[PBEsol] Mn2TiS4 (manganese titanium sulfide) (C2/m), (010) surface plane, 4.9 Å film: net moment = 0.76 μB/atom
[r2SCAN-L] Fe (P6/mmm) (remark: doubtful: it relaxed to a cell whose proportions differ from the given one's by over 8%): net moment = 2.65 μB/atom; vs experiment: Fe (Im-3m): saturation moment per atom 2.216 μB (near 0 K)
[PBEsol] CoCu2Al4 intermetallic (Cm), (010) surface plane, 4.1 Å film: net moment = 0.15 μB/atom
[PBEsol+SOC] wüstite (FeO): net moment = 2.00 μB/atom
[HSE06] Co3Al4 intermetallic (R3m), (11-20) surface plane, 4.1 Å film: net moment = 0.79 μB/atom
[PBEsol] Ba2V2Ni2As3P (C2): net moment = 0.20 μB/atom
[r²SCAN] RhPd intermetallic, (0001)-oriented film, about 9 Å thick ({0001} on the underlying hexagonal axes), with Ni for the outermost Pd: net moment = 1.04 μB/atom
[r²SCAN] MnCo3B2 (manganese cobalt boride) (Fmm2): net moment = 1.09 μB/atom
[r2SCAN+SOC] CaLaCo4P4 (calcium lanthanum cobalt phosphide) (P4/mmm): net moment = 0.30 μB/atom
[PBEsol] NiPtO3 (nickel platinum oxide) (R-3), (11-20) surface plane, 7.7 Å film (remark: not the ground state): net moment = 0.27 μB/atom
[PBEsol] Ti3VRu2Si4 (Amm2): net moment = 0.05 μB/atom
[r²SCAN] Mn4FePtNi4, (110) film, about 9 Å thick (on the ordered crystal's own axes): net moment = 2.31 μB/atom